First-principles data

According to RPBE//rev-vdW-DF2, the reaction CCC* → C2* + C* on Al-terminated Al3Ti(110) (remark: not checked against measurements) has a ΔEr (each adsorbed species calculated separately) of 1.68 eV.